Computed values

compound, symmetry, theory, rigidity modulus [GPa], Young's modulus [GPa], lateral contraction ratio ν, density ρ [g/cm3], bulk modulus B [GPa], universal anisotropy index (5G_V/GR + KV/KR − 6), lab value
Dy3CuGeSe7, P63, r²SCAN, 27.2, 70.5, 0.29, 6.98, 53.7, 1.2, "density 7.118 g/cm³ (hexagonal, single crystal, calculated from X-ray cell)"